Calculated properties

Formula & Method & Remark & TO phonon frequency at Γ [1/cm] \\
\hline
rhombohedral PbCs4Br6 & r2SCANh & the highest polar mode's & 103 \\